an isolated pair of neutral Al and Sb atoms, lowest electronic state found, positive if the Sb end is positive / scalar-relativistic r2SCAN / electric dipole moment at an internuclear distance of 0.2 Å -1.57 D / electric dipole moment at an internuclear distance of 0.25 Å -2.51 D / electric dipole moment at an internuclear distance of 0.3 Å 0.07 D / electric dipole moment at an internuclear distance of 0.35 Å -0.80 D / electric dipole moment at an internuclear distance of 0.45 Å -1.90 D / electric dipole moment at an internuclear distance of 0.5 Å -0.88 D
amorphous SiO2 surface with an F coverage of 4.1 nm⁻², reaction Si* + F* + CH4(g) → Si(CH3)* + HF(g) at a top Si atom (originally bonded to 3 O and 1 F), 1.45 nm^2 surface supercell / RPBE//r2SCAN+rVV10 (remark: not checked against measurements; one patch of a glass that a learned potential made) / energy change on ligand uptake 1.35 eV
amorphous Si3N4 with F and NH surface densities of 4.3 and 4.3 nm⁻², respectively, etch step (*N)SiF3 + H2O(g) → *NH + SiF3(OH)(g) (H2O breaking the last Si-N back bond; once the site has reacted with 2 HF), four-coordinate Si site, Si-F = 1.57/1.57/1.58 Å and Si-N = 1.68 Å in the initial state, 1.68 Å bond dissociates, 1.16 nm² periodic cell / rev-vdW-DF2//r2SCAN+rVV10 (remark: r2SCAN+rVV10 missed its lab check on barriers; a higher saddle may lie on the way; its edge-sharing tetrahedra may be unusually reactive; one patch of a glass that a learned potential made; one site of one small amorphous model; the reference surface relaxed to a lower form; the surface is metastable, as it has a lower form) / E(TS) − E(adsorbed reactants) 1.27 eV / E_TS (relative to separated reactants) 0.63 eV / E_a,rev (from adsorbed products) 1.07 eV
gas-phase electron-impact dissociative ionization (MgF2)2 + e⁻ → MgF2⁺ + MgF2 + 2e⁻ / r2SCAN-D4//ωB97X-D3(BJ) (remark: not checked against measurements) / reaction threshold energy from thermochemistry at 0 K 14.78 eV